First-principles data

Within DFT (r2SCAN), the 12 non-hydroxyl O atoms (those within 4 Å of the defect) at interstitial H (charge +1; as a hydroxyl; nearest metals Zn at 2.5 Å, Zn at 2.6 Å, Zn at 2.6 Å, In at 2.7 Å and In at 3.2 Å) in InGaZnO4 (amorphous, low density, 5.24 g/cm³) (remark: not checked against measurements; a learned potential made the glass; includes a lasting rearrangement of the glass; without the cell's charged background, about 0.2 eV higher per unit of positive charge) is found to have an average defect-induced change in the initial-state O 1s binding energy of the same atoms of 0.06 eV. Within DFT (r2SCAN), the 11 O atoms (those within 4 Å of the defect) at an O vacancy holding one H (charge -1; as H on metal; the missing O was bonded to 2 Ga and 1 Zn; nearest metals Ga at 1.7 Å, Ga at 1.9 Å, Zn at 2.4 Å, Ga at 2.6 Å and Ga at 3.7 Å) in amorphous In-Ga-Zn-O (In:Ga:Zn = 2:1:1) (remark: not checked against measurements; a learned potential made the glass; the structure isn't a minimum in HSE06; metals trap two of the electrons, and in HSE06 such forms are almost never as stable as charge +1; without the cell's charged background, about 0.2 eV higher per unit of positive charge) is found to have an average defect-induced change in the initial-state O 1s binding energy of the same atoms of 0.00 eV. Within DFT (r2SCAN), the 11 non-hydroxyl O atoms (those within 4 Å of the defect) at interstitial H (charge +1; as a hydroxyl; nearest metals Ga at 2.3 Å, Zn at 2.7 Å, In at 2.7 Å, Ga at 2.9 Å and In at 2.9 Å) in amorphous In-Ga-Zn-O (In:Ga:Zn = 1:3:2) (remark: not checked against measurements; a learned potential made the glass; without the cell's charged background, about 0.2 eV higher per unit of positive charge) is found to have an average defect-induced change in the initial-state O 1s binding energy of the same atoms of 0.13 eV. The 12 O atoms (those within 4 Å of the defect) at an O vacancy holding one H (charge +1; as H on metal; the missing O was bonded to 2 In and 2 Zn; nearest metals In at 1.9 Å, Zn at 2.5 Å, In at 2.6 Å, Zn at 3.0 Å and Zn at 3.4 Å) in amorphous In-Ga-Zn-O (In:Ga:Zn = 1:1:2) was studied in DFT (r2SCAN) (remark: not checked against measurements; a learned potential made the glass; without the cell's charged background, about 0.2 eV higher per unit of positive charge), where its average defect-induced change in the initial-state O 1s binding energy of the same atoms equals 0.09 eV.